Formula  Symmetry  System  Theory  Result
Sn5Ba3(001) surface  Cmcm  outermost layer a half layer of Ba, subsurface Sn  r²SCAN  out-of-plane displacement of outer barium atoms (positive away from the slab centre) -0.29 Å
Al4AuCaGe2(10-11) surface  R-3m  outermost layer a half layer of Ca, subsurface Al  r²SCAN  out-of-plane displacement of outer calcium atoms (positive away from the slab centre) -0.18 Å
LaRhSi  P213  (100) surface, ending in Rh over La  r²SCAN  out-of-plane displacement of outer rhodium atoms (positive away from the slab centre) -0.04 Å
Sc2MnNiO6(001) surface  P2_1/c  outermost layer a half layer of Sc2O2, subsurface O  r²SCAN+U  out-of-plane displacement of outer oxygen atoms (positive away from the slab centre) 0.04 Å; out-of-plane displacement of outer scandium atoms (positive away from the slab centre) -0.37 Å
FeTa8(100) surface  I4/mmm  outermost layer 3 Ta, subsurface Ta2Fe  r²SCAN  out-of-plane displacement of outer tantalum atoms (positive away from the slab centre) -0.15 Å
SrTeO3  P21/c  (10-1) surface, ending in O over O and O  r²SCAN  out-of-plane displacement of outer oxygen atoms (positive away from the slab centre) -0.11 Å
C6H12N2NiO6(001) surface  P2_1  outermost layer H, subsurface OH2 (out of CONH3), C (out of CH), COH, H (out of CH), CNH (out of CONH3) and O  r²SCAN+U+rVV10  out-of-plane displacement of outer hydrogen atoms (positive away from the slab centre) -3.81 Å
cubic rubidium trifluorocadmate(210) surface  -  outermost layer a half layer of RbF, subsurface CdF2  r²SCAN  out-of-plane displacement of outer rubidium atoms (positive away from the slab centre) -0.32 Å; out-of-plane displacement of outer fluorine atoms (positive away from the slab centre) -0.23 Å
Ag2W2O7 (silver pyrotungstate)  P-1  (011) facet, outermost layer Ag, subsurface O  r²SCAN  out-of-plane displacement of outer silver atoms (positive away from the slab centre) -0.45 Å
orthorhombic distrontium silicate(100) surface  -  outermost layer a half layer of Sr2O2, subsurface Sr, O, 2 O, Si, Si, 2 O, O, Sr and Sr2O2  r²SCAN  out-of-plane displacement of outer strontium atoms (positive away from the slab centre) -0.13 Å; out-of-plane displacement of outer oxygen atoms (positive away from the slab centre) -0.06 Å
Sn2H3CPO3Cl2(01-1) surface  P-1  outermost layer H (out of SnH), subsurface HC (out of HCOCl), Sn, H, O, a half layer of P2O2, OCl (out of HCOCl), Cl, Sn (out of SnH) and SnH  r²SCAN+rVV10  out-of-plane displacement of outer hydrogen atoms (positive away from the slab centre) 0.05 Å
Cd2Gd(0001) surface  P6/mmm  outermost layer a half layer of Gd, subsurface 2 Cd  r²SCAN  out-of-plane displacement of outer gadolinium atoms (positive away from the slab centre) -0.35 Å
Nb3InLiCl9(01-1) surface  P-1  outermost layer Cl, subsurface Cl, Cl and Li  r²SCAN  out-of-plane displacement of outer chlorine atoms (positive away from the slab centre) 0.02 Å
Zn2CaN2(0001) surface  P-3m1  outermost layer Zn, subsurface N  r²SCAN  out-of-plane displacement of outer zinc atoms (positive away from the slab centre) -0.06 Å
ordered K1.5Na0.5PO3F(0001) surface  P-3m1  outermost layer a half layer of K, subsurface F  r²SCAN  out-of-plane displacement of outer potassium atoms (positive away from the slab centre) -0.30 Å
Al2Pt2Ca(103) surface  I4/mmm  outermost layer Al, subsurface Pt  r²SCAN  out-of-plane displacement of outer aluminum atoms (positive away from the slab centre) -0.13 Å
Y3C  Immm  (011) surface, ending in half a plane of Y over Y and C  r²SCAN+rVV10  out-of-plane displacement of outer yttrium atoms (positive away from the slab centre) -0.24 Å
ilmenite-type NiMnO3  R-3  (0001) surface, ending in Ni over 3 O  r²SCAN+U  out-of-plane displacement of outer nickel atoms (positive away from the slab centre) -0.41 Å
ordered Cs0.4Li0.6I(001) surface  C2/m  outermost layer a half layer of Li, subsurface I  r²SCAN+rVV10  out-of-plane displacement of outer lithium atoms (positive away from the slab centre) -0.57 Å
CuAl2-type dichromium boride(101) surface  -  outermost layer Cr, subsurface B  r²SCAN  out-of-plane displacement of outer chromium atoms (positive away from the slab centre) -0.17 Å
IrCa2O4(010) surface  Cmmm  outermost layer a half layer of IrO2, subsurface O  r²SCAN  out-of-plane displacement of outer oxygen atoms (positive away from the slab centre) -0.03 Å; out-of-plane displacement of outer iridium atoms (positive away from the slab centre) -0.12 Å
Ca4Ni3C5  C2/m  (010) surface, ending in Ca4Ni3C5 over Ca4Ni3C5  r²SCAN  out-of-plane displacement of outer nickel atoms (positive away from the slab centre) -0.08 Å
Re3S4Br(011) surface  P2_1/c  outermost layer Br, subsurface S  r²SCAN  out-of-plane displacement of outer bromine atoms (positive away from the slab centre) 0.02 Å
AgCuGeSe3  Cc  (010) surface, ending in half a plane of Ag2Se2 over CuGe  r²SCAN  out-of-plane displacement of outer selenium atoms (positive away from the slab centre) 0.23 Å; out-of-plane displacement of outer silver atoms (positive away from the slab centre) -0.67 Å